an isolated pair of neutral Ne and Ga atoms, lowest electronic state found | scalar-relativistic r²SCAN | relative energy E_rel of the second-lowest vs. the lowest electronic configuration found at 2.6 Å 0.41 eV | relative energy E_rel of the second-lowest vs. the lowest electronic configuration found at 2.8 Å 0.27 eV